formula; symmetry; system; method; remark; result; measured
orthorhombic CCdTS (Cu2CdSnS4); Pmn2_1, #31; point defect Zn_Cd, 1 in 4; evGW0@r²SCAN; doubtful; computed widest gap near the Fermi level 0.368 eV; undoped Cu2CdSnS4 (I-42m): optical gap 1.37 eV
AgBSe2; P1; Br substituting for Se (site 2 of 4), 1 in 16; GGA-PBEsol; -; "computed widest gap near the Fermi level 0.319 eV; computed gap between filled and empty levels 0.000 eV"; -
rhombohedral ordered Cd0.5Zn0.5Te; R3m, #160; point defect In_Zn, 1 in 7; r²SCAN0; doubtful: the k-mesh, or the interpolation on it, may be too coarse; computed widest gap near the Fermi level 1.138 eV; -
cubic CaMnF6; Fm-3m, #225; point defect Sb_Ca, 1 in 4; DD-RSH-CAM; -; "computed widest gap near the Fermi level 9.322 eV; computed gap between filled and empty levels 9.322 eV; net spin moment of the cell 15 μB; largest spin moment on one atom 3.874 μB"; -
tetragonal Ga4NAs2Sb; I-4, #82; point defect P_N, 1 in 4; HSE; -; "computed widest gap near the Fermi level 0.373 eV; computed gap between filled and empty levels 0.373 eV"; -
triclinic VP2O7; P1, #1; -; HSE; -; "computed widest gap near the Fermi level 4.218 eV; computed gap between filled and empty levels 4.218 eV; largest spin moment on one atom 0.778 μB"; -
LiCa3SbO6; R-3c; -; TPSS; -; "computed widest gap near the Fermi level 3.922 eV; computed gap between filled and empty levels 3.922 eV"; -
monoclinic gallium sesquisulfide; -; point defect Li_Ga (site 1 of 2), 1 in 24; r²SCAN+rVV10; doubtful: the moment doesn't fit the electron count, so bands are partly filled on this k-mesh; "computed widest gap near the Fermi level 1.741 eV; computed gap between filled and empty levels 0.000 eV"; undoped Ga2S3 (Cc): band gap 2.8 eV
BeP2; C2/c; Mg substituting for Be (site 2 of 2), 1 in 8; HSE; -; "computed widest gap near the Fermi level 1.428 eV; computed gap between filled and empty levels 1.428 eV"; -
pyrite-type palladium dinitride; -; neutral point defect Li_i, 48-atom cell; HSE; -; "computed widest gap near the Fermi level 0.222 eV; computed gap between filled and empty levels 0.000 eV"; -
hexagonal LaH3O3; -; neutral point defect O_i, 28-atom cell; r²SCAN; -; "computed widest gap near the Fermi level 4.429 eV; computed gap between filled and empty levels 4.429 eV"; -
orthorhombic ordered Cd0.6Zn0.4Se0.8Te0.2; Imm2, #44; neutral point defect V_Se (next to 3 Cd and 1 Zn), 30-atom cell; HSE; -; "computed widest gap near the Fermi level 1.719 eV; computed gap between filled and empty levels 1.719 eV"; -
orthorhombic CN; Pnnm, #58; -; evGW0@r²SCAN; -; "computed widest gap near the Fermi level 5.947 eV; computed gap between filled and empty levels 5.947 eV"; -
tellurium(VI) oxide (TeO3); -; two-dimensional structure; HLE17; -; "computed widest gap near the Fermi level 2.871 eV; computed gap between filled and empty levels 2.871 eV"; -
triclinic ordered In0.5Al0.5P0.5As0.5; P1, #1; neutral point defect V_P (next to 3 Al and 1 In), 32-atom cell; DD-r²SCANH; doubtful; computed widest gap near the Fermi level 0.728 eV; -
monoclinic CaV2O5; P2_1/m, #11; point defect Co_Ca, 1 in 4; LDA+U; -; "computed widest gap near the Fermi level 1.045 eV; computed gap between filled and empty levels 1.045 eV"; -